Simulation summary

CsKAgSb in Ama2, #40 by LAK → ΔH_mix relative to K2AgSb (Cmcm) and Cs2AgSb (Cmcm) 24.37 meV/atom